DFT results

With DFT (r2SCAN), we obtain for Mg at the Σ9 (221)[1-10] symmetric tilt grain boundary in bcc Mo (substituting for Mo, 1.12 solute atoms per nm²) a shortest Mg–Mo interatomic distance of 2.82 Å, a Bader-analysis charge state of the magnesium solute (negative = electrons gained) of 1.57 e and a change in grain boundary normal expansion with respect to the clean boundary of 0.03 Å.